PbYb2S4 (Pnma, No. 62)
functional: r²SCAN+rVV10
electric field gradient Vzz at Pb: -30.1 ×10²¹ V/m²
electric field gradient asymmetry η at the lead nucleus: 0.06

Ti4Zn2O (Fd-3m, No. 227)
functional: DFT (r2SCAN)
magnitude of the O quadrupole coupling constant: 0.080 MHz
highest pure quadrupole resonance frequency of oxygen: 0.024 MHz

SrRuRhAs2 (I-4m2)
functional: DFT (r2SCAN)
magnitude of the As quadrupole coupling constant: 26.9 MHz
highest pure quadrupole resonance frequency of arsenic: 14.2 MHz

ScPd9Cu2 (P4/mmm, No. 123)
functional: DFT (r2SCAN)
first-neighbor distance r(Pd–Cu): 2.69 Å
smallest palladium–palladium separation d_min: 2.71 Å
first-neighbor distance r(Sc–Pd): 2.76 Å

MgAg5Zn6 (Immm, No. 71)
functional: DFT (r2SCAN)
first-neighbor distance r(Ag–Zn): 2.70 Å
first-neighbor distance r(Mg–Zn): 2.81 Å

ZrCoGa (P-62m, No. 189)
functional: DFT (r2SCAN)
electric field gradient Vzz at Zr: -3.10 ×10²¹ V/m²
electric field gradient asymmetry η at the zirconium nucleus: 0.03
magnitude of the Zr quadrupole coupling constant: 13.2 MHz
highest pure quadrupole resonance frequency of zirconium: 3.96 MHz
electric field gradient Vzz at Co: 4.06 ×10²¹ V/m²
electric field gradient asymmetry η at the cobalt nucleus: 0.98

Ba2SrBi2 (P-3m1, No. 164)
functional: r²SCAN+rVV10
G-modulus: 11.6 GPa
elastic modulus: 30.5 GPa
Poisson's ratio ν: 0.31
theoretical density: 5.86 g/cm3
bulk modulus (K): 27.1 GPa
universal anisotropy index A^U: 0.95

BaC6 (P63/mmc)
functional: DFT (r2SCAN)
average QTAIM charge of Ba: 1.00 e
average QTAIM charge of C: -0.17 e